Computed values

With optB88-vdW, we obtain for LuScV2O8 (I-4) (remark: doubtful: it includes the strain energy of another functional's geometry) an energy of mixing from LuVO4 and ScVO4 in the I41/a structure of 5.777 meV/atom.